First-principles data

Task: estimate the r2SCAN+rVV10 result for the reaction C11H19O2* + H2O → Hthd + OH* at a full inhibitor layer of 2,2,6,6-tetramethyl-3,5-heptanedione (enol) (bound by Hthd → C11H19O2* + ½ H2; 1.9 per nm²) on Ru (0001), bare (in-plane cell area 1.57 nm²) (remark: the reference surface relaxed to a lower form).
Answer: lower limit of the transition-state imaginary frequency 82 cm-1 and ZPE(TS) − ZPE(separated reactants) 0.07 eV

Q: What does r2SCAN+rVV10 give for the reaction C6H6N* + H2O → aniline + OH* at a full inhibitor layer of aniline (bound by aniline → C6H6N* + ½ H2; 2.7 per nm²) on W (110), bare (in-plane cell area 1.48 nm²)?
A: The lower limit of the transition-state imaginary frequency is 862 cm-1 and the ZPE(TS) − ZPE(separated reactants) is 0.01 eV.

Q: What does r2SCAN+rVV10 give for the reaction C10H23OSi* + H* → C10H24OSi at a full inhibitor layer of (dimethylamino)dimethyl(octyl)silane (bound by SiMe2(nOct)(NMe2) + H* → SiC10H23* + C2H7N; 2.8 per nm²) on a-SiO2 (4.1 OH/nm²) (in-plane cell area 1.45 nm²) (remark: an unconfirmed saddle; one patch of a glass that a learned potential made; the slab has a lower form)?
A: The lower limit of the transition-state imaginary frequency is 45 cm-1.

Q: What does r2SCAN+rVV10 give for the reaction MoH2(PhEt)* + H2 → MoH3(PhEt·H)* on Si(100)-(2×1), with one H on each dimer atom, carrying the product of Mo(PhEt)2 → Mo(PhEt)* + PhEt (with further changes of bonds) (1.18 nm² cell) (remark: the precursor's own reaction is doubtful)?
A: The lower limit of the transition-state imaginary frequency is 1006 cm-1 and the ZPE(TS) − ZPE(separated reactants) is 0.11 eV.

Q: What does r2SCAN+rVV10 give for the reaction C5HF6O2* + H2 → Hhfac + H* at a full inhibitor layer of hexafluoroacetylacetone (enol) (bound by Hhfac → C5HO2F6* + ½ H2; 2.8 per nm²) on bare (100) face of TiN (in-plane cell area 1.78 nm²) (remark: an unconfirmed saddle; its electronic state is in doubt)?
A: The lower limit of the transition-state imaginary frequency is 178 cm-1 and the ZPE(TS) − ZPE(separated reactants) is 0.19 eV.

Task: estimate the r2SCAN+rVV10 result for the reaction Hf(MeCp)2Me2 → HfC13H17* + CH3* (Hf(MeCp)2Me2 = dimethylbis(methylcyclopentadienyl)hafnium) on Mo native oxide, modeled as a-MoO3 with 4.1 OH/nm² (in-plane cell area 1.46 nm²) (remark: its electronic state is in doubt; one patch of a glass that a learned potential made).
Answer: lower limit of the transition-state imaginary frequency 593 cm-1

Task: estimate the r2SCAN+rVV10 result for the reaction Ru(dmbd)(CO)3 → Ru(dmbd)(CO)2* + CO (Ru(dmbd)(CO)3 = tricarbonyl(2,3-dimethylbutadiene)ruthenium) on Si3N4 (amorphous, 4.3 F and 4.3 NH per nm² of surface) (in-plane cell area 1.16 nm²) (remark: an unconfirmed saddle; one patch of a glass that a learned potential made; the slab has a lower form).
Answer: lower limit of the transition-state imaginary frequency 29 cm-1 and ZPE(TS) − ZPE(separated reactants) -0.03 eV